Computed values

Within DFT-HSE06, YNi2Ge2 [P4/nmm, tetragonal] (on the lattice of YPt2Ge2) is found to have a theoretical band gap Eg of 0.0 eV.
Within AM05, NiSi2P3 [Cm, monoclinic] is found to have a theoretical band gap Eg of 0.0 eV.
Within v2-sregTM, ScGeTe4 [Cmc21, orthorhombic] (at 6 GPa) is found to have a theoretical band gap Eg of 0.0 eV.
HfSnSe4 [P-3m1, trigonal] (-1% biaxial strain in the (0001) plane) was studied in GW (G₀W₀@PBE), where its theoretical band gap Eg equals 1.0 eV.
diiron silicide [P-3m1, trigonal] (no spin) was studied in PBEsol+SOC, where its theoretical band gap Eg equals 0.0 eV.
Within PBE0, WSnO4 [Pnna, orthorhombic] (+2.4% shear strain between [010] and [001]) (remark: doubtful: the differences between the cells may be largely numerical noise or rounding) is found to have a theoretical band gap Eg of 2.8 eV. When unstrained WSnO4 (α (orthorhombic), Pnna) is measured, the band gap is 1.7 eV (indirect, approximate).
CuNiPt2 [P-1, triclinic] was studied in HSEsol, where its theoretical band gap Eg equals 0.0 eV.
CoGaGe [P4/nmm] (-1.2% biaxial strain in the (001) plane) was studied in DFT-PBEsol, where its theoretical band gap Eg equals 0.0 eV.
Cu3Au-type Mn3Ge (+1.6% biaxial strain in the (111) plane) was studied in PBEsol+DMFT, where its theoretical band gap Eg equals 0.0 eV. Experiment gives unstrained Mn3Ge (phase not stated) a band gap of 0 eV (a metal, no gap).
In6WO12 [R-3] was studied in DFT-HSE06, where its theoretical band gap Eg equals 3.7 eV.
Pb2STe [R3m, rhombohedral] (-0.5% biaxial strain in the (0001) plane) was studied in DFT-PBEsol, where its theoretical band gap Eg equals 0.3 eV.
PtAlO4 [P-421m, tetragonal] was studied in OFR2, where its theoretical band gap Eg equals 0.0 eV.